Crystal  Method  Se-C bond distance to the departing ligand in the reactant complex [Å]  Summed Wiberg-Mayer bond order to the departing ligand  Relaxed force constant of the breaking bond [N/m]  Bader charge of the leaving ligand in the reactant [e]  Electronic dissociation energy to unrelaxed fragments [kJ/mol]
gas-phase reaction Se(CF3)Cl → SeCl + CF3  PBE0-D3(BJ)  1.968  0.92  238  -0.18  258